Simulation summary

Task: estimate the r2SCAN meta-GGA result for O16 Pb7 Sr2 (R-3, No. 148).
Answer: electron mass (in the ab plane) 0.16 m_e and electron mass (along c) 0.17 m_e